PET-OMat-S (machine-learned potential) run on Pr2CuS4 (I4/mmm, No. 139) finished: energy of formation = -1.42 eV per atom
rev-vdW-DF2 run on gallium(III) antimonide (Pa-3, No. 205) (remark: doubtful: it includes the strain energy of another functional's geometry) finished: energy of formation = -0.04 eV per atom [experimental value: GaSb (zincblende, F-43m): formation enthalpy -43.9 kJ/mol, or -0.227 eV/atom (300 K)]
PBE+D3 run on As2SeTe2 (R-3m, No. 166) (remark: doubtful: it includes the strain energy of another functional's geometry) finished: energy of formation = -0.15 eV per atom
PET-OMat-S+D3(BJ) (machine-learned potential) run on Zn2SeTe (P3m1) finished: energy of formation = -0.49 eV per atom
DFT-PBE run on Ga6AlN3As4 (R3m) (remark: doubtful: it includes the strain energy of another functional's geometry) finished: energy of formation = -0.09 eV per atom
DFT-PBEsol run on Sc3InAl2N6 (P4mm, No. 99) (remark: doubtful: it includes the strain energy of another functional's geometry) finished: energy of formation = -1.34 eV per atom
DFT-PBE run on AgLi2F3 (I4/mmm) finished: energy of formation = -2.14 eV per atom
DFT-PBE run on SnHg2Zn2S5 (Imm2, No. 44) finished: energy of formation = -0.38 eV per atom